Computed values

ordered Mg$_{0.5}$Cd$_{0.5}$Te [I-42d, no. 122] / r2SCAN / powder d$_{eff}$ 24.0 pm/V / max. d$_{SHG}$ (all polarizations parallel) 32.8 pm/V / Miller coefficient 0.191 pm/V
Sr$_2$ZnSbAs [Cmc2$_1$, no. 36] / r2SCAN / powder d$_{eff}$ 17.1 pm/V / max. d$_{SHG}$ (all polarizations parallel) 30.4 pm/V / Miller coefficient 0.032 pm/V